compound, symmetry, method, result
Ra4GdIr3O12, R-3m, r2SCAN meta-GGA, first-neighbor distance r(Ir–O) 1.95 angstrom; first-neighbor distance r(Gd–O) 2.25 angstrom; first-neighbor distance r(Ra–O) 2.95 angstrom
Ba3 O9 Pt2, R-3c, r2SCAN meta-GGA, first-neighbor distance r(Pt–O) 1.90 angstrom; first-neighbor distance r(Ba–O) 2.85 angstrom
Mg1 Mn2 Na2 O6, C2/m, r²SCAN+U, first-neighbor distance r(Mn–O) 1.91 angstrom; first-neighbor distance r(Mg–O) 2.02 angstrom; first-neighbor distance r(Na–O) 2.33 angstrom
CaIr3Si7, R-3c, r2SCAN meta-GGA, first-neighbor distance r(Ir–Si) 2.44 angstrom; first-neighbor distance r(Ca–Ir) 3.07 angstrom
Al3 Fe1 Ru2, P4/mmm, r2SCAN meta-GGA, first-neighbor distance r(Ru–Al) 2.52 angstrom; first-neighbor distance r(Fe–Al) 2.59 angstrom
BaYF5, P21/m, r2SCAN meta-GGA, first-neighbor distance r(Y–F) 2.17 angstrom; first-neighbor distance r(Ba–F) 2.56 angstrom
RhIr4Al5, P4/mmm, r2SCAN meta-GGA, first-neighbor distance r(Rh–Al) 2.57 angstrom; first-neighbor distance r(Ir–Al) 2.59 angstrom
Lu2 O4 Pd1, Cmce, r2SCAN meta-GGA, first-neighbor distance r(Pd–O) 2.04 angstrom; first-neighbor distance r(Lu–O) 2.17 angstrom